First-principles data

Ti4CuZn (P4/mmm)
functional: GGA-PBEsol
lowest optical phonon at the zone centre (negative if imaginary): 114.7 cm⁻¹

HfPb2GeO8 (Imm2)
functional: PET-OMat-S+D3(BJ) (machine-learned potential)
lowest optical phonon at the zone centre (negative if imaginary): 51.21 cm⁻¹
mean lattice thermal conductivity at 300 K: 7.332 W/(m K)
mean lattice thermal conductivity at 300 K with a single isotope of each element: 7.361 W/(m K)

VIrCo (P6<sub>3</sub>/mmc, hexagonal), +1.5% biaxial strain in the (0001) plane
functional: HSE06 hybrid DFT
lowest optical phonon at the zone centre (negative if imaginary): 114.6 cm⁻¹

LiMgBi (P63mc)
functional: PET-OMAD-S+D3(BJ) (machine-learned potential)
lowest optical phonon at the zone centre (negative if imaginary): 45.75 cm⁻¹

Hg₄SSeTe₂ (R-3m, rhombohedral), at a pressure of 1.5 GPa
functional: PET-MAD-S 1.6 (machine-learned potential)
lowest optical phonon at the zone centre (negative if imaginary): -84.38 cm⁻¹

Na<sub>2</sub>Rh (Fm-3m, cubic), at 1 GPa
functional: GGA-PBEsol
lowest optical phonon at the zone centre (negative if imaginary): 162.5 cm⁻¹

ordered In<sub>0.8</sub>Ga<sub>0.2</sub>N (C2/m, monoclinic)
functional: PET-OMat-S (machine-learned potential)
lowest optical phonon at the zone centre (negative if imaginary): -30.00 cm⁻¹

IrNiSi<sub>4</sub> (P4/mmm, tetragonal)
functional: HISS
lowest optical phonon at the zone centre (negative if imaginary): 129.9 cm⁻¹

CaNi2Cd (R-3m), on the lattice of BaNi2Cd
functional: HSE06 hybrid DFT
lowest optical phonon at the zone centre (negative if imaginary): 70.04 cm⁻¹

Sr<sub>2</sub>PdAg (P4/mmm, tetragonal)
functional: HISS
lowest optical phonon at the zone centre (negative if imaginary): 56.84 cm⁻¹

PdSb<sub>2</sub> (Pnnm, orthorhombic)
functional: DFT-LDA
lowest optical phonon at the zone centre (negative if imaginary): 70.51 cm⁻¹

Sr<sub>4</sub>Au<sub>4</sub>As<sub>3</sub>P (Imm2, orthorhombic)
functional: MACE-MPA-0 (machine-learned potential)
lowest optical phonon at the zone centre (negative if imaginary): 20.75 cm⁻¹

Ga<sub>7</sub>P<sub>4</sub>Sb<sub>3</sub> (R3m, rhombohedral)
functional: r2SCAN meta-GGA
lowest optical phonon at the zone centre (negative if imaginary): 32.83 cm⁻¹
mean lattice thermal conductivity at 300 K: 17.48 W/(m K)
lattice thermal conductivity across the c axis at 300 K: 20.41 W/(m K)
lattice thermal conductivity along the c axis at 300 K: 11.63 W/(m K)
mean lattice thermal conductivity at 300 K with a single isotope of each element: 17.86 W/(m K)

Na<sub>2</sub>BiInS<sub>4</sub> (P2/m, monoclinic), on the lattice of Na2BiInSe4
functional: GGA-PBEsol
lowest optical phonon at the zone centre (negative if imaginary): 55.17 cm⁻¹

Li4CuNI2 (Immm)
functional: PET-MAD-S 1.6 (machine-learned potential)
lowest optical phonon at the zone centre (negative if imaginary): 52.42 cm⁻¹

Pd<sub>2</sub>Tl<sub>3</sub> (P-3m1, trigonal), -0.8% biaxial strain in the (10-10) plane
functional: GGA-PBEsol
lowest optical phonon at the zone centre (negative if imaginary): 59.97 cm⁻¹

AuMg₂N (R3m)
functional: PET-MAD-S 1.6 (machine-learned potential)
lowest optical phonon at the zone centre (negative if imaginary): 85.56 cm⁻¹

MnZnSn<sub>2</sub>O<sub>6</sub> (R3, rhombohedral)
functional: GGA-PBEsol
lowest optical phonon at the zone centre (negative if imaginary): 113.5 cm⁻¹

delafossite CuAlO<sub>2</sub> (R-3m, rhombohedral)
functional: SevenNet-0 (machine-learned potential)
lowest optical phonon at the zone centre (negative if imaginary): 138.8 cm⁻¹

WMoRu<sub>4</sub>Rh<sub>2</sub> (Amm2, orthorhombic)
functional: GGA-PBEsol
lowest optical phonon at the zone centre (negative if imaginary): 118.7 cm⁻¹
electron-phonon coupling constant λ: 0.315
electrons' mean free path at 300 K: 9.458 nm

InGa<sub>5</sub>As<sub>3</sub>Sb<sub>3</sub> (P3m1, trigonal), +1.6% biaxial strain in the (0001) plane
functional: r2SCAN meta-GGA
lowest optical phonon at the zone centre (negative if imaginary): 32.16 cm⁻¹

Li<sub>2</sub>CdSiSeTe<sub>3</sub> (Cm, monoclinic)
functional: SevenNet-l3i5 (machine-learned potential)
lowest optical phonon at the zone centre (negative if imaginary): 44.24 cm⁻¹

AlFe₆GaSi₄ (#139)
functional: r2SCAN meta-GGA
lowest optical phonon at the zone centre (negative if imaginary): 146.9 cm⁻¹

AlSb (F-43m, cubic), -1% uniaxial strain along [111]
functional: GGA-PBEsol
lowest optical phonon at the zone centre (negative if imaginary): 313.3 cm⁻¹
mean lattice thermal conductivity at 300 K: 40.63 W/(m K)
lattice thermal conductivity across the c axis at 300 K: 40.85 W/(m K)
lattice thermal conductivity along the c axis at 300 K: 40.21 W/(m K)
mean lattice thermal conductivity at 300 K with a single isotope of each element: 41.46 W/(m K)
experiment: AlSb (F-43m): thermal conductivity 60 W/(m K) (298 K, undoped); unstrained AlSb (F-43m): thermal conductivity 0.6 W/(cm K) (298 K, lattice part); unstrained AlSb (zincblende, F-43m): thermal conductivity 0.56 W/(cm K) (polycrystal, 300 K, large grain)